{"formula": "monoclinic HfO2(001)/amorphous SiO2 stack", "case": "O vacancy (charge -1; spin moment 1 μB; 0.8 Å into the monoclinic HfO2 from the interface; nearest its centre are Hf at 1.7 Å, Hf at 1.8 Å and O at 2.5 Å) in a stack", "xc": "PBEsol on HSE06 geometries", "remark": "atoms' shifts narrowly missed their lab check; one small model of the interface", "defect-induced O 1s core-level binding energy shift (initial-state approximation, mean of 3 atoms at 3.7 Å from the defect centre) [eV]": -0.28, "defect-induced initial-state ΔEB(Si 2p) for one atom at a distance of 3.7 Å from the defect center [eV]": -0.28}